Simulation summary

Crystal & Space group & System & expt. & Functional & Result \\
\hline
wurtzite AlN & P6$_3$mc, #186 & - & a = 3.11, c = 4.98 Å (wurtzite) & DFT-PBEsol & lattice parameter a 3.115 Å; cell length c 4.989 Å \\
CdMgO$_3$Zn & Cmc2$_1$, #36 & O-site N (N$_{O}$) (next to 1 Cd, 1 Mg and 2 Zn), 8.33% N & - & DFT-PBE & lattice parameter a 3.418 Å; lattice constant b 18.21 Å; cell length c 5.262 Å; mean distance between the dopant and its 4 nearest neighbours 2.079 Å; ΔV$_{atom}$/V$_{atom}$ 0.165 % \\